Computed values

compound; system; theory; remark; total binding energy of the two coadsorbed reactants relative to the free molecules and surface (negative if bound) [eV]
β-Si3N4(0001) with 6.0 NH2 and 6.0 NH per nm²; etch step (*N)2(*NH)SiBr + HF(g) + H2O(g) → (*N)2(*NH)SiF + HBr(g) + H2O(g) (HF replacing Br, with H2O as the proton's relay), 1.50 nm² cell; rev-vdW-DF2//r2SCAN+rVV10; "not checked against measurements; a proton is already shared or passed in the adsorbed state"; -1.41